Calculations on off-center substitutional H at the Si site in RuSi (ruthenium monosilicide) (space group Pm$\bar{3}$m, cubic) with RPBE + defect scattering theory (remark: not checked against measurements; may not be converged with the cell's size) yield a residual resistivity per atomic percent in the dilute limit of 6.08 μΩ cm per at.%.